compound & symmetry & system & functional & lowest carrier injection barrier from CdTe calculated with the HSE06 hybrid functional [eV] & HSE06 conduction band offset relative to CdTe [eV] & hole barrier height Φ$_h$ from CdTe (HSE06) [eV] \\
\hline
orthorhombic indium oxide bromide & Pmmn & (001)-oriented surface & band alignment (HSE06, as a correction to r²SCAN+rVV10) & -0.51 & -0.51 & 2.2 \\